Computed values

Task: estimate the DFT (LDA) result for GaN (wurtzite), Lu content 4.17% of cation sites (stress-free, one quasi-random Ga46Lu2N48 cell, uniform polarization reversal through the layered hexagonal structure) (remark: not checked against measurements).
Answer: ferroelectric switching barrier 448.7 meV per formula unit, energy of the polarization-reversed state with respect to the starting state, for a fixed dopant arrangement 0.0 meV per formula unit and spontaneous polarization Ps (half the switched charge along c) 134.2 μC cm⁻²

Task: estimate the HSE06 on r²SCAN+rVV10 geometries result for wurtzite Al0.67Sc0.33N with Lu on 2.08% of the cation sites (stress-free, one quasi-random Al31Sc16LuN48 cell, uniform polarization reversal through the layered hexagonal structure) (remark: not checked against measurements).
Answer: ferroelectric switching barrier 79.7 meV per formula unit

Q: What does DFT-r2SCAN give for AlN (wurtzite), In content 16.7% of cation sites ((0001) film at -2% biaxial strain, one quasi-random Al40In8N48 cell, uniform polarization reversal through the layered hexagonal structure) (remark: not checked against measurements)?
A: The ferroelectric switching barrier is 656.2 meV per formula unit, the energy of the polarization-reversed state with respect to the starting state, for a fixed dopant arrangement is 0.4 meV per formula unit and the spontaneous polarization Ps (half the switched charge along c) is 139.4 μC cm⁻².

Q: What does DFT (LDA) give for polar Pca2₁ Hf0.5Zr0.5O2 containing Fe on 18.8% of cation sites together with compensating O-site vacancies on 4.69% of O sites (stress-free, one quasi-random Hf13Zr13Fe6O61 cell, uniform polarization reversal through the tetragonal structure) (remark: not checked against measurements; an electronic state is unsure; the tetragonal structure is no minimum here, so the path may pass by others)?
A: The ferroelectric switching barrier is 31.9 meV per formula unit and the energy of the polarization-reversed state with respect to the starting state, for a fixed dopant arrangement is 16.4 meV per formula unit.

Task: estimate the DFT-r2SCAN result for polar orthorhombic HfO2 (space group Pca2_1) with 6.25% of the cations replaced by Sc and 6.25% by Ta (stress-free, one quasi-random Hf28Sc2Ta2O64 cell, uniform polarization reversal with oxygen crossing the cation planes, through Pbcm) (remark: not checked against measurements).
Answer: ferroelectric switching barrier 173.8 meV per formula unit, energy of the polarization-reversed state with respect to the starting state, for a fixed dopant arrangement 0.7 meV per formula unit and spontaneous polarization Ps (half the switched charge along c) 69.6 μC cm⁻²

Q: What does DFT-PBEsol give for polar orthorhombic (Pca21) HfO2 with Si on 6.25% of the cation sites, with the dopants filling adjacent cation planes in turn, normal to the polar phase's c axis (stress-free, Hf30Si2O64 cell, lowest unconstrained path found for polarization reversal in 32 formula units) (remark: not checked against measurements)?
A: The ferroelectric switching barrier is 13.2 meV per formula unit.

Task: estimate the r²SCAN+rVV10 result for polar orthorhombic (Pca21) HfO2 with Al on 12.5% of the cation sites and Nb on 12.5% of the cation sites (stress-free, one quasi-random Hf24Al4Nb4O64 cell, uniform polarization reversal through the tetragonal structure) (remark: not checked against measurements; the tetragonal structure is distorted).
Answer: ferroelectric switching barrier 23.6 meV per formula unit, energy of the polarization-reversed state with respect to the starting state, for a fixed dopant arrangement -10.7 meV per formula unit and spontaneous polarization Ps (half the switched charge along c) 35.6 μC cm⁻²

Q: What does HSE06 on r²SCAN+rVV10 geometries give for polar Pca2₁ ZrO2 containing Sr on 3.12% of cation sites together with compensating O-site vacancies on 1.56% of O sites ((001) film at +1% biaxial strain, one quasi-random Zr31SrO63 cell, uniform polarization reversal through the tetragonal structure) (remark: not checked against measurements; the tetragonal structure is distorted)?
A: The ferroelectric switching barrier is 33.1 meV per formula unit.